Simulation summary

RPBE//rev-vdW-DF2 run on reaction (CH3)2NNH2* → N(CH3)2* + NH2* on Ru(0001) precovered with 1.9 (MeCp) per nm², surface cell area 1.59 nm² (remark: any barrier to entering the layer is left out) finished: apparent activation barrier, referenced to the gas-phase reactant = 0.53 eV